Simulation summary

formula  space group  system  method  result
Nb3TaAs6P2  Cm  -  MACE-MPA-0 (machine-learned potential)  shear modulus (Hill average) 75.51 GPa; Young's modulus (Hill average) 193.9 GPa; highest zone-centre vibration of the computed cell 305.5 cm⁻¹; energy of mixing from Nb2As3P and Ta2As3P in the C2/m structure -3.320 meV/atom
(110) CdLi3 surface  Fm-3m  thickness t = 7.0 Å  PBE+D3  density of states within about 0.2 eV of the Fermi level 0.560 states/eV per atom